Simulation summary

bare W(110), N atom (in C8H22MoN4; bonded to 2 C and Mo) of reacted Mo(NMe2)4 (split into C8H22MoN4 (on W) and 2 × H (on W)), coverage 0.88 per nm²
functional: r²SCAN on r²SCAN+rVV10 geometries
remark: other products may be lower
ground-state Bader charge of N: -1.18 e

β-Si3N4 (space group #176), Au_{i}, charge -1, atom: N with 3 Si at 1.72 to 1.77 Å, 4.4 Å from the defect
functional: r2SCAN
ground-state Bader charge of N: -2.30 e
change in N Bader charge relative to the perfect crystal: 0.01 e

AlN, Ge_{Al}-N_{i} complex, q = -2
functional: r2SCAN
net Bader charge of one nitrogen atom located 0.9 Å from the centre of the defect: -2.05 e
q_Bader(N) averaged over 2 atoms 2.1 Å from the defect center: -2.16 e
q_Bader(Al) averaged over 2 atoms 2.3 Å from the defect center: 2.43 e
q_Bader(Al) averaged over 2 atoms 2.5 Å from the defect center: 2.43 e
net Bader charge of one nitrogen atom located 2.6 Å from the centre of the defect: -2.37 e
net Bader charge of one nitrogen atom located 2.7 Å from the centre of the defect: -2.14 e

amorphous Al2O3 with 7.2 OH per nm², N atom (bonded to 2 C and Si; one of 2 alike) of intact adsorbed SiH(NMe2)3, coverage 0.90 per nm²
functional: r²SCAN on r²SCAN+rVV10 geometries
remark: one small patch, and a learned potential made the glass; the surface is metastable, as it has a lower form
ground-state Bader charge of N: -1.57 e
final-state partial charge on N from Bader analysis, including the charge of the core hole: -1.33 e
ΔN_Bader of the adsorbate (core-hole state minus ground state, overestimates charge transfer): 0.09
highest minus lowest initial-state N 1s core-level shift (CLS) among like atoms: 0.33 eV

Ru(0001) with a quarter monolayer of atomic oxygen adsorbed at hcp hollows in a (2×2) arrangement, N atom (bonded to N and C, and to Ru of the surface) of intact adsorbed benzotriazole, areal coverage of 0.99 per square nanometer
functional: r²SCAN on r²SCAN+rVV10 geometries
ground-state Bader charge of N: -0.71 e
final-state partial charge on N from Bader analysis, including the charge of the core hole: -0.84 e
ΔN_Bader of the adsorbate (core-hole state minus ground state, overestimates charge transfer): 0.94

gaseous tetrakis(ethylmethylamido)tin (Sn(NEtMe)4), N atom (bonded to 2 C and Sn; one of 4 alike), molecule in isolation
functional: r²SCAN on r²SCAN+rVV10 geometries
ground-state Bader charge of N: -1.30 e
final-state partial charge on N from Bader analysis, including the charge of the core hole: -1.19 e
highest minus lowest initial-state N 1s core-level shift (CLS) among like atoms: 0.15 eV

bare NiAl(110), N atom (bonded to 3 C and Al) of intact adsorbed AlH3(NMe3), coverage 1.08 per nm²
functional: r²SCAN on r²SCAN+rVV10 geometries
remark: the hole is probably overscreened in this small cell
final-state partial charge on N from Bader analysis, including the charge of the core hole: -1.20 e
ΔN_Bader of the adsorbate (core-hole state minus ground state, overestimates charge transfer): 0.46

wurtzite GaN (space group P63mc), interstitial N next to interstitial N, charge +2
functional: r2SCAN
q_Bader(N) averaged over 2 atoms 2.9 Å from the defect center: -1.60 e
q_Bader(N) averaged over 2 atoms 3.1 Å from the defect center: -1.59 e
q_Bader(Ga) averaged over 2 atoms 3.2 Å from the defect center: 1.62 e
net Bader charge of one gallium atom located 3.5 Å from the centre of the defect: 1.62 e
net Bader charge of one nitrogen atom located 3.9 Å from the centre of the defect: -1.60 e

dried amorphous SiO2, with strained, exposed Si and 1.4 free OH per nm², N atom (in C9H24N3Zr; bonded to 2 C and Zr; N-C 1.44 to 1.45 Å, N-Zr 2.04 Å) of reacted Zr(NEtMe)4 (split into C9H24N3Zr (on O and Si) and C3H8N (on Si)), coverage 0.69 per nm²
functional: r²SCAN on r²SCAN+rVV10 geometries
remark: one small patch, and a learned potential made the glass; the surface is metastable, as it has a lower form; other products may be lower
ground-state Bader charge of N: -1.32 e
final-state partial charge on N from Bader analysis, including the charge of the core hole: -1.22 e
ΔN_Bader of the adsorbate (core-hole state minus ground state, overestimates charge transfer): 0.17

clean Cu(111) surface, N atom (bonded to 2 C and Si, and to Cu of the surface; one of 2 alike) of intact adsorbed SiMe2(NMe2)2, areal coverage of 1.14 per square nanometer
functional: r²SCAN on r²SCAN+rVV10 geometries
remark: the hole is probably overscreened in this small cell
final-state partial charge on N from Bader analysis, including the charge of the core hole: -1.31 e
ΔN_Bader of the adsorbate (core-hole state minus ground state, overestimates charge transfer): 0.40

clean TiN(100) slab, N atom (in C6H18N3Sn; bonded to 2 C and Sn) of reacted Sn(NMe2)4 (split into C6H18N3Sn (on Ti) and C2H6N (on Ti)), areal coverage of 0.86 per square nanometer
functional: r²SCAN on r²SCAN+rVV10 geometries
remark: other products may be lower; the hole is probably overscreened in this small cell; a charge-transfer final state, so the main line may lie higher
final-state partial charge on N from Bader analysis, including the charge of the core hole: -1.19 e
ΔN_Bader of the adsorbate (core-hole state minus ground state, overestimates charge transfer): 0.57

Si(100)-(2×1):F with F–Si–Si–F dimers, N atom (bonded to 2 C, and to Si of the surface) of intact adsorbed pyridine, areal coverage of 0.85 per square nanometer
functional: r²SCAN on r²SCAN+rVV10 geometries
remark: at best metastable, as a reacted form is lower; less sure, as electrons probably drifted into a level that the hole pulls down
final-state partial charge on N from Bader analysis, including the charge of the core hole: -1.33 e
ΔN_Bader of the adsorbate (core-hole state minus ground state, overestimates charge transfer): 0.33

bare Ge(100), with buckled dimers (p(2×2)), N atom (in C9H24HfN3; bonded to 2 C and Hf, and to Ge of the surface; one of 2 alike) of the adsorbed product of the step Hf(NEtMe)4 → Hf(NEtMe)3* + NEtMe*, coverage 0.78 per nm²
functional: r²SCAN on r²SCAN+rVV10 geometries
remark: the product may have lower forms
ground-state Bader charge of N: -1.28 e
final-state partial charge on N from Bader analysis, including the charge of the core hole: -1.21 e
ΔN_Bader of the adsorbate (core-hole state minus ground state, overestimates charge transfer): 0.36
highest minus lowest initial-state N 1s core-level shift (CLS) among like atoms: 0.06 eV

gaseous hexamethyldisilazane (SiMe3(NHSiMe3)), N atom (bonded to H and 2 Si), isolated molecule
functional: r²SCAN on r²SCAN+rVV10 geometries
ground-state Bader charge of N: -1.98 e
final-state partial charge on N from Bader analysis, including the charge of the core hole: -1.55 e

sinoite (Si2N2O), O_{N}-V_{N} complex, q = 0
functional: r2SCAN
remark: the vacancy's electrons may be shared out unevenly
net Bader charge of one nitrogen atom located 2.4 Å from the centre of the defect: -2.31 e
net Bader charge of one oxygen atom located 2.7 Å from the centre of the defect: -1.64 e
net Bader charge of one silicon atom located 3.0 Å from the centre of the defect: 3.16 e
net Bader charge of one silicon atom located 3.4 Å from the centre of the defect: 2.12 e
net Bader charge of one oxygen atom located 3.4 Å from the centre of the defect: -1.64 e
net Bader charge of one silicon atom located 3.5 Å from the centre of the defect: 3.12 e

clean Ir(111) surface, N atom (bonded to 2 C and Hf, and to Ir of the surface; one of 3 alike) of intact adsorbed HfCp(NMe2)3, areal coverage of 0.98 per square nanometer
functional: r²SCAN on r²SCAN+rVV10 geometries
ground-state Bader charge of N: -1.18 e
final-state partial charge on N from Bader analysis, including the charge of the core hole: -1.17 e
ΔN_Bader of the adsorbate (core-hole state minus ground state, overestimates charge transfer): 0.68